Ca3Al2N4 (No. 12) by DFT (r2SCAN) -> Vzz(Al) -4.20 ×10²¹ V/m², asymmetry parameter of the electric field gradient at Al 0.20, magnitude of CQ(Al) 14.9 MHz, highest nuclear quadrupole resonance frequency of aluminum 4.43 MHz
clinopyroxene CaFeGe2O6 by r2SCAN+U -> Vzz(Ge) -11.5 ×10²¹ V/m², asymmetry parameter of the electric field gradient at Ge 0.55, magnitude of CQ(Ge) 54.7 MHz, highest nuclear quadrupole resonance frequency of germanium 8.89 MHz
C6H8FNO2 (P212121) by r2SCAN+rVV10 -> Vzz(N) -7.64 ×10²¹ V/m², asymmetry parameter of the electric field gradient at N 0.63, magnitude of CQ(N) 3.78 MHz, highest nuclear quadrupole resonance frequency of nitrogen 3.43 MHz, Vzz(F) 27.4 ×10²¹ V/m², asymmetry parameter of the electric field gradient at F 0.01
RbTlTeSe4 (No. 8) by r2SCAN+rVV10 -> Vzz(Rb) -2.27 ×10²¹ V/m², asymmetry parameter of the electric field gradient at Rb 0.49, magnitude of CQ(Rb) 7.34 MHz, highest nuclear quadrupole resonance frequency of rubidium 3.81 MHz, Vzz(Tl) -7.21 ×10²¹ V/m², asymmetry parameter of the electric field gradient at Tl 0.13
ThNiAl (No. 189) by DFT (r2SCAN) -> Vzz(Th) 31.4 ×10²¹ V/m², asymmetry parameter of the electric field gradient at Th 0.93, magnitude of CQ(Th) 2358 MHz, highest nuclear quadrupole resonance frequency of thorium 631 MHz, Vzz(Al) 0.61 ×10²¹ V/m², asymmetry parameter of the electric field gradient at Al 0.96
Sr6Ag16N (No. 229) by DFT (r2SCAN) -> Vzz(Sr) -6.93 ×10²¹ V/m², asymmetry parameter of the electric field gradient at Sr 0.00, magnitude of CQ(Sr) 51.1 MHz, highest nuclear quadrupole resonance frequency of strontium 8.52 MHz, Vzz(N) 0.00 ×10²¹ V/m²
FePdPt2O6 (No. 65) by r2SCAN+U -> Vzz(Fe) 16.4 ×10²¹ V/m², asymmetry parameter of the electric field gradient at Fe 0.42
La2FeAl3 (No. 194) by DFT (r2SCAN) -> Vzz(La) 13.0 ×10²¹ V/m², asymmetry parameter of the electric field gradient at La 0.01, magnitude of CQ(La) 65.0 MHz, highest nuclear quadrupole resonance frequency of lanthanum 13.9 MHz, Vzz(Fe) -3.73 ×10²¹ V/m², asymmetry parameter of the electric field gradient at Fe 0.07
K2AgLaCl6 (P21/c) by r2SCAN+rVV10 -> Vzz(K) -0.87 ×10²¹ V/m², asymmetry parameter of the electric field gradient at K 0.51, magnitude of CQ(K) 1.27 MHz, highest nuclear quadrupole resonance frequency of potassium 0.664 MHz, Vzz(Ag) 1.60 ×10²¹ V/m², asymmetry parameter of the electric field gradient at Ag 0.68
In2SnTeO8 (No. 65) by DFT (r2SCAN) -> Vzz(Te) 4.67 ×10²¹ V/m², asymmetry parameter of the electric field gradient at Te 0.28
Rb4NpF10 (I4/m) by r2SCAN+U -> Vzz(Rb) 3.97 ×10²¹ V/m², asymmetry parameter of the electric field gradient at Rb 0.93, magnitude of CQ(Rb) 12.8 MHz, highest nuclear quadrupole resonance frequency of rubidium 7.27 MHz
Gd7CoI12 (No. 1) by r2SCAN+rVV10 -> Vzz(Co) 8.54 ×10²¹ V/m², asymmetry parameter of the electric field gradient at Co 0.48, magnitude of CQ(Co) 86.7 MHz, highest nuclear quadrupole resonance frequency of cobalt 18.1 MHz
Na2CaNpO4 (P2/m) by r2SCAN+U -> Vzz(Ca) 2.52 ×10²¹ V/m², asymmetry parameter of the electric field gradient at Ca 0.19, magnitude of CQ(Ca) 2.49 MHz, highest nuclear quadrupole resonance frequency of calcium 0.532 MHz
HgBiSb (No. 12) by r2SCAN+rVV10 -> Vzz(Bi) -8.15 ×10²¹ V/m², asymmetry parameter of the electric field gradient at Bi 0.31, magnitude of CQ(Bi) 83.1 MHz, highest nuclear quadrupole resonance frequency of bismuth 13.7 MHz, Vzz(Sb) 3.59 ×10²¹ V/m², asymmetry parameter of the electric field gradient at Sb 0.09
ordered K2ZnGe0.5Si0.5 (No. 38) by DFT (r2SCAN) -> Vzz(Zn) -14.4 ×10²¹ V/m², asymmetry parameter of the electric field gradient at Zn 0.25, magnitude of CQ(Zn) 42.5 MHz, highest nuclear quadrupole resonance frequency of zinc 12.6 MHz, Vzz(Ge) -1.35 ×10²¹ V/m², asymmetry parameter of the electric field gradient at Ge 0.06
Mg4NF5 (C2/m) by DFT (r2SCAN) -> Vzz(N) -1.35 ×10²¹ V/m², asymmetry parameter of the electric field gradient at N 0.49, magnitude of CQ(N) 0.669 MHz, highest nuclear quadrupole resonance frequency of nitrogen 0.584 MHz